With HSE06 hybrid DFT, we obtain for CrSbSe (P2_13) a net magnetic moment of 1.0 μB/atom. Calculations on Cd3HgBeSTe4 (Pm) with PET-OMAD-S (machine-learned potential) yield a shear modulus (Hill average) of 15.69 GPa, a Young's modulus (Hill average) of 42.24 GPa, a highest zone-centre vibration of the computed cell of 463.1 cm⁻¹, an energy of mixing from Cd4BeSTe4 and Hg4BeSTe4 in the R3m structure of -2.430 meV/atom, a Poisson's ratio (Hill average) of 0.346 and a longitudinal speed of sound in a polycrystal of 3.317 km/s. Calculations on NaYSSe (R3m) with DFT (PBEsol) (remark: without LO-TO splitting) yield a highest zone-center phonon frequency of 258 cm-1. With r²SCAN+rVV10, we obtain for HCoO2 (R-3m) a computed band gap of 1.7 eV. Calculations on Mo_W (q = 0) in TaW2Mo5 (I4/mmm) (vs. pure elements, 32 atoms/cell) with PET-MAD-S 1.6 (machine-learned potential) yield a formation energy of 0.0 eV. Calculations on a (11-20)-oriented surface of barium hexafluoronickelate(IV) (BaNiF6) (R-3m) (t_film = 3.7 Å) with r2SCAN meta-GGA yield a surface energy of 0.3 J/m2. With SCAN+rVV10, we obtain for HfSnTaSe6 (R3) a formation energy of -0.8 eV/atom. With AM05, we obtain for Hf2TaZr3GaBi2 (Amm2) (remark: doubtful: the reference from which the result counts may be unsound) an energy of mixing from Hf3Zr3GaBi2 and Ta3Zr3GaBi2 in the P-62m structure of -3.834 meV/atom.